DFT results

β-Ga2O3 [C2/m], interstitial Si, charge +4, no free-carrier scattering, 1e20 defects/cm³, averaged over directions / HSE06 (partly with r2SCAN force constants) + T-matrix and Boltzmann transport (remark: the same calculation in r2SCAN missed its lab check on dopants that give free carriers; the defect's scattering is probably a little low; probably a little high, from the phonon mesh; rough, as a distortion around the defect is nearly unstable) / relative lowering of the 300 K lattice thermal conductivity: 49 % / extra thermal resistivity at T = 300 K: 59 m K/kW
ZnInGaO₄ (indium gallium zinc oxide) [R3m], Rh-on-In substitution, ordered supercell, charge state 0, 1E+20 defects/cc, isotropic average / PBEsol (partly with r2SCAN force constants) + T-matrix and Boltzmann transport (remark: the same calculation in r2SCAN missed its lab check; the real, disordered material conducts heat much less well; probably a little high, from the phonon mesh) / relative lowering of the 300 K lattice thermal conductivity: 5.3 % / extra thermal resistivity at T = 300 K: 2.5 m K/kW